r²SCAN shifted to the HSE06 gap gives BiPdO3 in P21/m a RI at 589 nm (along b) of 3.94, a refractive index n at 4° from [100] (λ = 589 nm) of 4.00 and a n(589 nm) nearly ⊥ ab of 4.19.
r²SCAN shifted to the HSE06 gap gives K3NpO4(OH)2 in Pccn a real part of the refractive index for E ∥ a at 589 nm of 1.78, a RI at 589 nm (along b) of 1.83 and a refractive index n_c at 589 nm of 1.72.